τ-MnAl in P4/mmm, +0.5% uniaxial strain along [100]; GGA-PBEsol; min. optical phonon freq. at Γ (imag. as negative) 297.4 1/cm
ordered K0.4Li0.6I in C2/m, shear strain of +5.4% between the [001] and [010] directions; GGA-PBEsol; min. optical phonon freq. at Γ (imag. as negative) 33.39 1/cm
Ga4Sr3 in Immm; PET-OMAD-S (machine-learned potential); min. optical phonon freq. at Γ (imag. as negative) 57.93 1/cm
Al2BiSbO8 in Immm; r²SCAN; min. optical phonon freq. at Γ (imag. as negative) 77.12 1/cm